We ran DFT (LDA) on FeOCl (space group P2/c) and found that its maximum local spin moment is 3.698 μB.
We ran PBE+U on MnNa2Si2O6 (space group Fdd2) and found that its ΔEf is -2.75 eV/atom.
When Mo3WS8 (space group P63/mmc) is calculated with TPSS, the effective mass of electrons is 0.89 mₑ.
When ReMnBa2Sb4 (space group I-4m2) (-0.75% uniaxial strain along [110]) is calculated with SevenNet-0 (machine-learned potential), the cell volume per atom is 30.0 A^3/atom.
We ran rev-vdW-DF2 on Sn2SSe (space group Pmn21) and found that its ΔEf is -0.53 eV/atom.
When InNa5S4 (space group P21/m) (+1.5% biaxial strain in the (010) plane, other dimensions held) is calculated with DFT-PBEsol, the mh* (harmonic average over directions) is 0.656 mₑ, the strain energy is 1.169 meV per atom and the mean in-plane stress (negative in compression) is 0.769 GPa.
When Cd2TeSe (space group Cm) (+3% uniaxial strain along [010]) is calculated with r²SCAN+D3(BJ), the effective mass of electrons is 0.09 mₑ.
When Co3Al4 (space group C2/m) is calculated with DFT-PBEsol, the ΔEf is -0.44 eV/atom.